| Formula | Space group | Theory | Shear modulus [GPa] | Young's modulus [GPa] |
|---|---|---|---|---|
| CoPdGe | Cmcm | r2SCAN meta-GGA | 50 | 137 |
| Ca3Al2F12 | Ia-3d | r2SCAN meta-GGA | 35 | 89 |